crystal & space group & method & result \\
\hline
Nd-Cu-Sn compound Nd$_3$Cu$_4$Sn$_4$ & Immm, #71 & r²SCAN & states at Fermi level with spin-orbit coupling 0.21 per eV per atom \\
Pd2Cu6Ge & C2/m & r²SCAN & mean Bader charge (Pd) -0.27 e; mean Bader charge (Cu) 0.05 e; mean Bader charge (Ge) 0.25 e \\
Y3Mg3IrCuAu & P-6 & r²SCAN & mean Bader basin volume (Y) 16.9 Å³; mean Bader basin volume (Mg) 8.2 Å³; mean Bader basin volume (Ir) 39.9 Å³; mean Bader basin volume (Cu) 39.3 Å³; mean Bader basin volume (Au) 38.9 Å³ \\
K$_3$VO$_2$S$_2$ & P2$_1$/c, #14 & r²SCAN & field gradient Vzz (V) -3.98 ×10²¹ V/m²; field gradient's asymmetry (V) 0.85; quadrupole coupling size (V) 5.00 MHz; highest NQR line (V) 0.989 MHz \\
rubidium nickel manganese chloride Rb$_2$NiMnCl$_6$ & R-3m, #166 & r2SCAN+U+rVV10 & hole mass (in the ab plane) 2.3 m_e; hole mass (along c) 5.5 m_e \\
cubic Laves phase NbBe$_2$ & - & r²SCAN & volume 12 Å³/atom \\
C$_{12}$H$_8$BrFO & Cc, #9 & r2SCAN+rVV10 & electrons per atom (filled shells, Br 4p) 5.0; band centre from the valence band top (filled shells, Br 4p) -2.56 eV; electrons per atom (filled shells, F 2p) 5.3; band centre from the valence band top (filled shells, F 2p) -6.07 eV \\
Ca-Ni-Al compound CaNiAl$_3$ & Pnma, #62 & r²SCAN & electrons per atom (filled shells, Ni 3d) 8.9; band centre from the Fermi level (filled shells, Ni 3d) -2.35 eV; electrons per atom (filled shells, Al 3p) 2.4; band centre from the Fermi level (filled shells, Al 3p) -3.08 eV \\
C2HO2Br3 & C2/c & r2SCAN+rVV10 & nearest neighbours (H–O) 1.01 Å; nearest neighbours (C–O) 1.22 Å; nearest neighbours (C–C) 1.54 Å; nearest neighbours (C–Br) 1.94 Å \\
Ba$_4$SeCl$_6$ & Imm2, #44 & r2SCAN + SOC & r2SCAN gap with the coupling 3.00 eV \\
zirconium bismuth antimonide Zr$_6$Bi$_2$Sb & P-62m, #189 & r²SCAN & nearest neighbours (Zr–Sb) 2.82 Å; nearest neighbours (Zr–Bi) 2.97 Å \\
Pb3(AsO4)Br3 & R3m & r2SCAN+rVV10 shifted to the HSE06 gap & onset of direct absorption at 1 per μm 4.67 eV; calculated onset above band gap 0.13 eV; onset of direct absorption at 10 per μm 4.82 eV; direct absorption at 589 nm 0.00 per μm; efficiency of an ideal solar cell 0.5 μm thick by direct absorption 0.0 % \\